r2SCAN+rVV10 predicts that one Mo adatom on strained Cu(100) (εxx = εyy = +1.5%) has a nearest-neighbour distance to Cu at the preferred adsorption site of 2.59 Å, a height above the topmost atom of the clean surface at the most stable adsorption site of 1.84 Å, a Bader charge q in the most favorable site of 0.36 e and an adatom local spin magnetic moment, magnitude, by Hirshfeld analysis at the energetically most favourable site of 3.98 Bohr magnetons.